{"compound": "InB4NP4", "space_group": "R3m", "method": "HSE06", "density of states within about 0.2 eV of the Fermi energy [states/eV per atom]": 0.113}
{"compound": "magnesium copper oxide Mg3CuO4", "space_group": "Cmmm", "method": "PBEsol", "density of states within about 0.2 eV of the Fermi energy [states/eV per atom]": 0.257, "spin polarization near the Fermi level [%]": -98.86, "maximum site-projected spin moment [Bohr magnetons]": 0.607}
{"compound": "niobium palladium silicide NbPd5Si", "space_group": "P4/mmm", "method": "LDA", "density of states within about 0.2 eV of the Fermi energy [states/eV per atom]": 0.852}
{"compound": "In5SiS4", "space_group": "I4/m", "method": "r2SCAN", "density of states within about 0.2 eV of the Fermi energy [states/eV per atom]": 0.220}
{"compound": "Ba2InSbP", "space_group": "P2_1/m", "system": "at 0.5 GPa", "method": "PBEsol+D3(BJ)", "density of states within about 0.2 eV of the Fermi energy [states/eV per atom]": 0.459}
{"compound": "intermetallic NbAg3", "space_group": "P4/nmm", "method": "MS-B86bl", "density of states within about 0.2 eV of the Fermi energy [states/eV per atom]": 0.497}
{"compound": "VHfS2Se2", "space_group": "P-3m1", "method": "rev-vdW-DF2", "density of states within about 0.2 eV of the Fermi energy [states/eV per atom]": 0.327, "spin polarization near the Fermi level [%]": 45.46, "maximum site-projected spin moment [Bohr magnetons]": 1.072}
{"compound": "α-titanium", "space_group": "P6_3/mmc", "system": "shear strain of +6.75% between the [0001] and [11-20] directions", "method": "HSEsol", "remark": "doubtful: the average over energy may be far from the value at the Fermi level itself, and can even change the other way", "density of states within about 0.2 eV of the Fermi energy [states/eV per atom]": 0.590}
{"compound": "Hf3NbCN3", "space_group": "Amm2", "system": "-1.5% (001) biaxial strain", "method": "LAK", "density of states within about 0.2 eV of the Fermi energy [states/eV per atom]": 0.279}
{"compound": "palladium monosilicide", "space_group": "P6_3/mmc", "system": "at 3 GPa", "method": "PBEsol", "density of states within about 0.2 eV of the Fermi energy [states/eV per atom]": 0.451, "avg. Fermi velocity v_F [10⁵ m/s]": 7.242, "Voigt–Reuss–Hill shear modulus [GPa]": 31.00, "Young's modulus (Voigt–Reuss–Hill average) [GPa]": 88.00, "ΔH relative to Pnma [meV per atom]": 177.9, "ν_VRH": 0.419}
{"compound": "intermetallic WMo3", "space_group": "P2/m", "system": "+1.5% [001] uniaxial strain, lateral dimensions fixed", "method": "r2SCAN", "density of states within about 0.2 eV of the Fermi energy [states/eV per atom]": 0.531, "avg. Fermi velocity v_F [10⁵ m/s]": 7.463, "total energy per atom referenced to zero strain [meV per atom]": 4.853, "σ (uniaxial, tension positive) [GPa]": 6.831}
{"compound": "intermetallic Ti3Ru4", "space_group": "I4/mmm", "system": "in the Ti3Cu4 lattice", "method": "PBEsol+SOC", "density of states within about 0.2 eV of the Fermi energy [states/eV per atom]": 0.972}
{"compound": "PdNi2AuIn2", "space_group": "Cmmm", "method": "LAK", "density of states within about 0.2 eV of the Fermi energy [states/eV per atom]": 0.562}
{"compound": "Ni3AgSb2Bi", "space_group": "Cm", "method": "WC", "density of states within about 0.2 eV of the Fermi energy [states/eV per atom]": 0.442}
{"compound": "Mo4GeC2As", "space_group": "P-6m2", "system": "in the Cr4GeC2As lattice", "method": "PBEsol", "density of states within about 0.2 eV of the Fermi energy [states/eV per atom]": 0.492}
{"compound": "intermetallic Ni7Al", "space_group": "I4/mmm", "method": "vdW-DF", "density of states within about 0.2 eV of the Fermi energy [states/eV per atom]": 1.247, "spin polarization near the Fermi level [%]": -68.64, "maximum site-projected spin moment [Bohr magnetons]": 0.450}
{"compound": "Sc4Si2N", "space_group": "I4/mmm", "method": "r2SCAN", "density of states within about 0.2 eV of the Fermi energy [states/eV per atom]": 0.842}
{"compound": "Ca2Ti2As2OCl2", "space_group": "I4/mmm", "system": "+0.75% (001) biaxial strain", "method": "r2SCAN", "density of states within about 0.2 eV of the Fermi energy [states/eV per atom]": 0.245, "spin polarization near the Fermi level [%]": 56.59, "maximum site-projected spin moment [Bohr magnetons]": 0.638}
{"compound": "intermetallic CaPt4In2Sn", "space_group": "R-3m", "method": "HSE06", "density of states within about 0.2 eV of the Fermi energy [states/eV per atom]": 0.296}
{"compound": "intermetallic CuCo3Al2", "space_group": "P4/mmm", "method": "PBEsol+SOC", "density of states within about 0.2 eV of the Fermi energy [states/eV per atom]": 0.921, "maximum site-projected spin moment [Bohr magnetons]": 0.546, "largest absolute orbital contribution to an atom's magnetic moment [Bohr magnetons]": 0.027}
{"compound": "intermetallic FeGa2Al6", "space_group": "P-62m", "method": "PBEsol", "density of states within about 0.2 eV of the Fermi energy [states/eV per atom]": 0.294, "spin polarization near the Fermi level [%]": 8.55, "Voigt–Reuss–Hill shear modulus [GPa]": 47.30, "Young's modulus (Voigt–Reuss–Hill average) [GPa]": 120.9, "elastic modulus C11 [GPa]": 176.3, "elastic modulus C12 [GPa]": 62.23}
{"compound": "intermetallic FePt2Ni", "space_group": "P4/mmm", "system": "shear strain of +6.75% between the [110] and [001] directions", "method": "r2SCAN-L", "density of states within about 0.2 eV of the Fermi energy [states/eV per atom]": 0.761, "avg. Fermi velocity v_F [10⁵ m/s]": 3.611, "spin polarization near the Fermi level [%]": -53.81, "maximum site-projected spin moment [Bohr magnetons]": 3.223, "total energy per atom referenced to zero strain [meV per atom]": 20.70, "σ_shear [GPa]": 7.394}
{"compound": "VMo2Si2C5", "space_group": "P3m1", "method": "PBEsol", "density of states within about 0.2 eV of the Fermi energy [states/eV per atom]": 0.545}
{"compound": "calcium lanthanum manganese germanide CaLaMn4Ge4", "space_group": "P4/mmm", "method": "HSE06", "density of states within about 0.2 eV of the Fermi energy [states/eV per atom]": 0.241, "spin polarization near the Fermi level [%]": -21.48, "maximum site-projected spin moment [Bohr magnetons]": 4.275}